LaNiC [P42/mmc], (102) surface, no spin; DFT-r2SCAN; specific surface energy 1.38 J/m^2
Ru2InGa4Al [Pnnm], (111) surface; DFT-r2SCAN; specific surface energy 1.32 J/m^2
sodium gallium tin phosphide NaGaSnP2 [P6_3mc], (10-17) surface; r2SCAN+rVV10 (remark: may be polar); specific surface energy 0.88 J/m^2
(10-1)-oriented Si2TeS3 surface [C2]; DFT-r2SCAN; specific surface energy 0.58 J/m^2
scandium zirconium nitride Sc3ZrN3 [Cm], (101) surface; DFT-r2SCAN; specific surface energy 1.49 J/m^2
Ba3Ga3N5 [P-1], (100) surface; DFT-r2SCAN; specific surface energy 0.60 J/m^2
CdZnSi2As4 [I-4], (101) surface; DFT-r2SCAN; specific surface energy 0.72 J/m^2
indium lead telluride In5Pb2Te2 [P4/nmm], (001) surface; r2SCAN+rVV10; specific surface energy 0.34 J/m^2
calcium mercury oxide Ca9Hg11O20 [P-1], (1-20) surface; DFT-r2SCAN; specific surface energy 0.75 J/m^2
manganese silicide Mn2Si3 [P-4c2], (001) surface; DFT-r2SCAN; specific surface energy 1.28 J/m^2
LiAl2Ti2NbO10 [Amm2], (302) surface; DFT-r2SCAN; specific surface energy 1.18 J/m^2
aluminum titanium niobium oxide AlTiNbO6 [P4_2nm], (101) surface; DFT-r2SCAN; specific surface energy 1.25 J/m^2
(0001)-oriented intermetallic Li3Pd2Be13 surface [P-6m2]; DFT-PBEsol; specific surface energy 2.01 J/m^2
scheelite-type PbWO4 [I41/a], (001) surface; r2SCAN+U; specific surface energy 0.35 J/m^2
Cs2Ba3O [Pmmn], (011) surface; DFT-r2SCAN (remark: perhaps lowered by a distortion); specific surface energy 0.14 J/m^2
PbYBiZrO6 [Pc], (21-1) surface; r2SCAN+rVV10; specific surface energy 0.92 J/m^2
KSrP [P4/nmm], (101) surface; r2SCAN+rVV10; specific surface energy 0.44 J/m^2
(110)-oriented Ag2CdSiTe4 surface [Pmn2_1]; DFT-r2SCAN; specific surface energy 0.18 J/m^2
(01-11)-oriented AlGe2Si2As surface [P3m1]; DFT-r2SCAN (remark: may be polar); specific surface energy 1.28 J/m^2
(010)-oriented intermetallic Au2Cd3 surface [Cmcm]; DFT-r2SCAN; specific surface energy 0.55 J/m^2
dysprosium zinc titanium oxide Dy6ZnTiO12 [Cm], (22-1) surface; DFT-r2SCAN; specific surface energy 1.12 J/m^2
(10-17)-oriented LiNO3 surface [R-3c]; DFT-r2SCAN; specific surface energy 0.27 J/m^2
(201)-oriented alpha-SeO2 surface; r2SCAN+rVV10; specific surface energy 0.38 J/m^2
(11-4)-oriented NaLi2BaYCd2Sb4 surface [P2_1/m]; DFT-r2SCAN; specific surface energy 0.50 J/m^2
MgBe4S5 [P21], (100) surface; r2SCAN+rVV10; specific surface energy 0.73 J/m^2
(10-17)-oriented Sn2SeS surface [R3m]; DFT-r2SCAN; specific surface energy 0.19 J/m^2
(103)-oriented Bi2O2Te surface [I4/mmm]; DFT-r2SCAN; specific surface energy 0.42 J/m^2
titanium platinum silicide TiPtSi [F-43m], (100) surface; r2SCAN+rVV10; specific surface energy 2.57 J/m^2
(310)-oriented NbPO2N2 surface [I4_1md]; DFT-r2SCAN; specific surface energy 1.09 J/m^2
hafnium tin sulfide HfSnS2 [P6_3/mmc], (0001) surface; r2SCAN+rVV10; specific surface energy 0.43 J/m^2
PbCuScS3 [Cmcm], (010) surface; DFT-r2SCAN; specific surface energy 0.31 J/m^2
(201)-oriented K2ZnSiS4 surface [C2/c]; DFT-r2SCAN; specific surface energy 0.20 J/m^2